Crystal  Space group  System  Theory  Remark  Result
hexagonal Hf  #194  substitutional Cd impurity  PBEsol on r2SCAN geometries  not checked against measurements  E_sol(Cd) vs. bulk Cd 0.04 eV
an Al vacancy near the interface of pseudomorphic Al0.25Ga0.75N on GaN(0001)  -  4.2 Å into the Al0.25Ga0.75N from interface 1, the Ga face, (0001), of GaN against Al0.25Ga0.75N, at a site bonded to 4 N  DFT-HSE06  one site in one model; the defect moves or rebonds away from this site; this method missed its lab check  optical (vertical) defect level for charge +4 → +3, referenced to the valence band edge of GaN 0.79 eV; Franck-Condon relaxation energy in charge state +3 after the vertical transition from +4 0.70 eV; ΔQ between the relaxed geometries of charge states +4 and +3 2.1 amu^½ Å
wurtzite Al0.67Sc0.33N(0001) thin-film capacitor with its top and bottom W(110) electrodes shorted together  -  8 cation planes thick, ordered alloy with zigzag chains of the rarer cation, bcc W strained to fit the film, abrupt single-domain model, with 1/3 N added for each outermost cation at its top interface, at the bottom electrode  TASK on r2SCAN+rVV10 geometries  the same calculation in r2SCAN+rVV10 missed its lab check; includes any change in the interface's bonding  ΔφBn on switching P from pointing toward the electrode to pointing away from it -0.57 eV
ordered Hf0.5Zr0.5O2  #7  Mg at the Hf position next to W at the Hf position, polar orthorhombic phase, Hf and Zr in alternate (001) planes, charge +1, spin 1/2, about C1 symmetry, nucleus: Zr with 7 O at 2.02 to 2.28 Å, 2.28 Å from the atom with the most spin  PBEsol on HSE06 geometries  the isotropic part lacks core polarization  ⁹¹Zr anisotropic hyperfine coupling constant b (A∥ = a + 2b) -0.06 MHz
interstitial O near the interface of amorphous HfO2 on amorphous In2O3  -  1.4 Å into the amorphous In2O3 from interface 1, bonded to 2 In + 1 O at charge +2, bonded to 4 In at charge -2  DFT-HSE06  one site in one model; a metastable level; the glass itself may hold the carrier; includes a wider rearrangement of the stack; the defect moves or rebonds away from this site; not converged with the cell's size; its depth differs with its charge; this method missed its lab check  (+2/+1) charge transition level above the a-In2O3 VBM 1.68 eV; energy from the +2/+1 transition level up to the amorphous In2O3 CBM 0.35 eV; (+2/+1) charge transition level above the a-HfO2 VBM 1.96 eV; energy from the +2/+1 transition level up to the amorphous HfO2 CBM 3.60 eV
α-As2Te3  #12  Gd at the As position, 4i lattice site bonded to 3 Te, mean bond length 2.67 Å, best-case growth environment, elemental-referenced chemical potentials of -4.43 eV (Gd) and 0 eV (As)  r2SCAN+rVV10 with HSE06 band edges  a lower state may be missing; the guest's 4f shell is frozen; not checked against measurements  formation energy at the VBM for charge state 0 0.80 eV; defect formation enthalpy with the Fermi energy at midgap 0.80 eV
clean GaAs(110)  -  band of the rock of CH3 bonded to N (mixed with the umbrella of CH3 bonded to Si; the higher in wavenumber of 2 such; one mode per cell) at the reacting site after the step SiMe3(NMe2) → SiMe3* + NMe2*, cell covering 1.4 square nanometres  r2SCAN+rVV10  not checked against measurements; the product may have lower forms  IR intensity per cell with the field normal to the surface 5.5 km/mol
tetragonal Al3Ta  #139  D0₂₂ type, tensile loading along [001] superimposed on 4 GPa hydrostatic pressure held fixed, remaining stresses relaxed, stress and strain referred to the pressurized reference state  DFT-r2SCAN  -  volumetric strain at a tensile strain of 15% 11.6 %
intermediate formed when VOCl3 undergoes gas-phase ligand exchange with AlI3 to yield VOCl2I and AlClI2  -  2S+1 = 1, both reactant-side and product-side bonds present  r2SCAN-D4//ωB97X-D3(BJ)  not checked against measurements  H − H(separated reactants) at 298 K -34.0 kJ mol⁻¹
bare diamond(100), with symmetric dimers (2×1)  -  surface C atom (bonded to 3 C, and to C of the adsorbate; 0.1 Å above the adsorbate-free surface's top heavy atom) beside reacted SiMe3Cl (split into C2H6ClSi (on C) and CH3 (on C)), coverage 0.99 per nm²  r2SCAN+rVV10  other products may be lower  lower end of the C–C bond-length range 1.53 Å; longest C-C bond distance 1.66 Å; C–C bond length to the adsorbate 1.51 Å
5L MoSe2 (AbA/BcB/CaC/AbA/CaC)  -  stacking listed bottom to top, anions in uppercase  rev-vdW-DF2 with spin-orbit coupling  not checked against measurements  difference in mean electrostatic potential at the atomic sites (layer 2 minus layer 1, counted from the bottom) -43.6 mV; difference in mean electrostatic potential at the atomic sites (layer 3 minus layer 2, counted from the bottom) -54.7 mV; difference in mean electrostatic potential at the atomic sites (layer 4 minus layer 3, counted from the bottom) -52.0 mV; difference in mean electrostatic potential at the atomic sites (layer 5 minus layer 4, counted from the bottom) 40.8 mV
Ge(100)-(2×1), with one OH and one H on each dimer, and every OH on the same side of the row  -  N atom (in C4H13N2Si; bonded to 2 C and Si) of the adsorbed product of the step O-H* + SiH(NMe2)3 → O-SiH(NMe2)2* + HNMe2, coverage 0.78 per nm²  r2SCAN ΔSCF on r2SCAN+rVV10 geometries  not checked against measurements; the product may have lower forms  N 1s core-level shift relative to N bonded to 2 C and Si in gas-phase SiH(NMe2)3 -0.75 eV; N 1s XPS binding energy shift due to initial-state effects, relative to N attached to 2 C and Si in 3DMAS vapor 0.54 eV; ΔEFS, final-state part of the N 1s CLS referenced to N bound to 2 C and Si in gaseous HSi(NMe2)3 -1.29 eV